{"formula": "In₃B₇N₁₀", "sg": "P6̄, No. 174", "xc": "DFT (r2SCAN)", "enthalpy of formation [eV/atom]": -0.91}
{"formula": "Na₂Zn₁₁S₁₂", "sg": "P4̄m2, No. 115", "xc": "r2SCAN+rVV10", "mean atomic volume [Å³/atom]": 19.3}
{"formula": "Ba₃HgFe₄(SO₄)₈", "sg": "P3̄, No. 147", "xc": "r2SCAN+U", "modulus of elasticity in shear [GPa]": 28, "elastic modulus (E) [GPa]": 69}
{"formula": "Mn₂AlSi₂", "sg": "C2/m, No. 12", "xc": "DFT (r2SCAN)", "enthalpy of formation [eV/atom]": -0.16}